Simulation summary

As1 Ga1 O4 (#65), temperature: 300 | Boltzmann equation in r2SCAN | orientationally averaged κ<sub>lat</sub> at 300 K from r2SCAN 30.8 W/m·K | minimum over directions of the lattice thermal conductivity κ<sub>l</sub> at 300 K from r2SCAN Boltzmann transport 13.59 W/m·K | r2SCAN Boltzmann-transport lattice thermal conductivity anisotropy (highest/lowest direction) at 300 K 3.06 | average relative linewidth ⟨Γ/ω⟩ at 300 K from the r2SCAN phonon Boltzmann equation 1.16 % | Wigner coherence term as a fraction of the total lattice thermal conductivity at 300 K (r2SCAN, Boltzmann transport) 0.90 %
Bi1 Cl6 Lu1 (#146), gap: own, wavelength: 193, period: 100, width: 30, height: 150 | Meep, on r2SCAN | 193 nm extinction ratio as a wire-grid polarizer 32.9 dB | wire grid polarizer transmission (193 nm) 29 %